{"compound": "Mg4Ag15In", "space_group": "P4/mmm", "method": "r²SCAN", "spectral position of the reflectivity minimum [nm]": 460, "reflectivity at the dip wavelength [%]": 58}
{"compound": "GaNbSb", "space_group": "P4/nmm", "method": "r²SCAN", "spectral position of the reflectivity minimum [nm]": 600, "reflectivity at the dip wavelength [%]": 39}
{"compound": "CoFe", "space_group": "Cmmm", "method": "r²SCAN", "spectral position of the reflectivity minimum [nm]": 430, "reflectivity at the dip wavelength [%]": 50}
{"compound": "Zn5AgRh2Mg2", "space_group": "P4/mbm", "method": "r²SCAN", "spectral position of the reflectivity minimum [nm]": 440, "reflectivity at the dip wavelength [%]": 46}
{"compound": "Ga8Zn3Y3", "space_group": "Immm", "method": "r²SCAN", "spectral position of the reflectivity minimum [nm]": 600, "reflectivity at the dip wavelength [%]": 60}
{"compound": "AlInCu2Pt2Ti2", "space_group": "P-4m2", "method": "r²SCAN", "spectral position of the reflectivity minimum [nm]": 440, "reflectivity at the dip wavelength [%]": 37}
{"compound": "Ga4Zn4Ba3", "space_group": "Immm", "method": "r²SCAN", "spectral position of the reflectivity minimum [nm]": 480, "reflectivity at the dip wavelength [%]": 45}
{"compound": "Al4NiLu", "space_group": "Cmcm", "method": "r²SCAN", "spectral position of the reflectivity minimum [nm]": 650, "reflectivity at the dip wavelength [%]": 58}
{"compound": "PtAgO3", "space_group": "R-3", "method": "r²SCAN", "spectral position of the reflectivity minimum [nm]": 640, "reflectivity at the dip wavelength [%]": 14}
{"compound": "AgY2Te", "space_group": "Cmcm", "method": "r2SCAN+rVV10", "spectral position of the reflectivity minimum [nm]": 440, "reflectivity at the dip wavelength [%]": 26}
{"compound": "Cs2PbAs2S6", "space_group": "P-3m1", "method": "r2SCAN+rVV10", "spectral position of the reflectivity minimum [nm]": 470, "reflectivity at the dip wavelength [%]": 16}
{"compound": "Mg2PdAg", "space_group": "P4/mmm", "method": "r²SCAN", "spectral position of the reflectivity minimum [nm]": 520, "reflectivity at the dip wavelength [%]": 56}